{"formula": "Li4CaGd2Al2N6", "sg": "C2/m", "xc": "r2SCAN meta-GGA", "remark": "the magnetic order is undecided", "energy of the lowest non-ferromagnetic order relative to the ferromagnetic state [meV per magnetic atom]": 0.0}
{"formula": "Lu3Zr3Ni2", "sg": "Amm2", "xc": "r2SCAN meta-GGA", "energy of the lowest non-ferromagnetic order relative to the ferromagnetic state [meV per magnetic atom]": 10}